DFT results

| Compound | Space group | Theory | Volume scaling exponent of the magnetic moment | Bulk modulus B [GPa] |
|---|---|---|---|---|
| V2Co21B6 | Fm-3m | r²SCAN | 1.92 | 234 |
| La$_5$Ga$_2$Sn | I4/mcm, #140 | r²SCAN | 1.23 | 44.6 |
| La$_2$AgBi | P4/mmm, #123 | r2SCAN+rVV10 | 0.69 | 56.4 |
| Zr$_5$Fe$_2$Pd | I4/mcm, #140 | r²SCAN | 2.36 | 109 |
| Ti$_3$Se$_4$ | P6$_3$/m, #176 | r²SCAN | 3.57 | 58.0 |
| Rh$_2$NiSb | I4/mmm, #139 | r²SCAN | 2.11 | 207 |
| MgNi$_5$ | Cmmm, #65 | r²SCAN | 1.02 | 166 |
| Co$_2$AlGe | Fm-3m, #225 | r²SCAN | 1.16 | 196 |
| Ba6MgGa | I4/mmm | r²SCAN | 0.31 | 12.2 |
| Ti$_4$Ni$_3$Pd | R-3m, #166 | r²SCAN | 1.65 | 165 |
| ordered Hf$_{1.5}$Ti$_{1.5}$In | Pmmm, #47 | r²SCAN | 2.88 | 101 |
| YCoGa | Pnma | r²SCAN | 1.34 | 79.7 |